DFT (r2SCAN) predicts that Zr2Ni2Cu (Immm) has an unscreened free-electron (Drude) plasma energy of 4.06 eV, a smallest eigenvalue of the unscreened plasma frequency tensor of 3.12 eV, a lowest plasmon energy of 14.96 eV, a negative of the ratio of the real to the imaginary part of the permittivity at 633 nm of 0.13, a solar absorptance α_s (opaque) of 39 % and a visible light transmission (VLT) through a 10 nm film of 21 %.
DFT (r2SCAN) predicts that Y2CuSn3 (No. 69) has an unscreened free-electron (Drude) plasma energy of 3.08 eV, a smallest eigenvalue of the unscreened plasma frequency tensor of 2.65 eV, a lowest plasmon energy of 13.69 eV, a negative of the ratio of the real to the imaginary part of the permittivity at 633 nm of 0.07, a solar absorptance α_s (opaque) of 45 % and a visible light transmission (VLT) through a 10 nm film of 21 %.
DFT (r2SCAN) gives YMg2ZrAu4 (No. 123) an unscreened free-electron (Drude) plasma energy of 5.55 eV, a smallest eigenvalue of the unscreened plasma frequency tensor of 5.50 eV, a lowest plasmon energy of 11.79 eV, a negative of the ratio of the real to the imaginary part of the permittivity at 633 nm of 0.50, a solar absorptance α_s (opaque) of 37 % and a visible light transmission (VLT) through a 10 nm film of 43 %.
DFT (r2SCAN) gives Ba2Ni5Zn12 (R-3m) an unscreened free-electron (Drude) plasma energy of 3.15 eV, a smallest eigenvalue of the unscreened plasma frequency tensor of 2.95 eV, a lowest plasmon energy of 11.68 eV, a negative of the ratio of the real to the imaginary part of the permittivity at 633 nm of 0.11, a solar absorptance α_s (opaque) of 39 % and a visible light transmission (VLT) through a 10 nm film of 25 %.
DFT (r2SCAN) predicts that ScCu4Zn2 (No. 139) has an unscreened free-electron (Drude) plasma energy of 5.64 eV, a smallest eigenvalue of the unscreened plasma frequency tensor of 5.39 eV, a lowest plasmon energy of 12.66 eV, a negative of the ratio of the real to the imaginary part of the permittivity at 633 nm of 0.86, a solar absorptance α_s (opaque) of 31 % and a visible light transmission (VLT) through a 10 nm film of 35 %.
DFT (r2SCAN) predicts that YSc2RhPd2Sn3 (No. 38) has an unscreened free-electron (Drude) plasma energy of 2.94 eV, a smallest eigenvalue of the unscreened plasma frequency tensor of 1.32 eV, a lowest plasmon energy of 14.33 eV, a solar absorptance α_s (opaque) of 48 %, a visible light transmission (VLT) through a 10 nm film of 19 % and a width of the hyperbolic frequency range of 0.44 eV.
DFT (r2SCAN) predicts that Ca2Pd2Al (No. 43) has an unscreened free-electron (Drude) plasma energy of 2.67 eV, a smallest eigenvalue of the unscreened plasma frequency tensor of 1.86 eV, a lowest plasmon energy of 9.23 eV, a negative of the ratio of the real to the imaginary part of the permittivity at 633 nm of 1.1, a solar absorptance α_s (opaque) of 34 % and a visible light transmission (VLT) through a 10 nm film of 43 %.
DFT (r2SCAN) gives SrNb2Ir2 (No. 139) an unscreened free-electron (Drude) plasma energy of 3.63 eV, a smallest eigenvalue of the unscreened plasma frequency tensor of 2.98 eV, a lowest plasmon energy of 13.82 eV, a solar absorptance α_s (opaque) of 50 %, a visible light transmission (VLT) through a 10 nm film of 29 % and a width of the hyperbolic frequency range of 0.00 eV.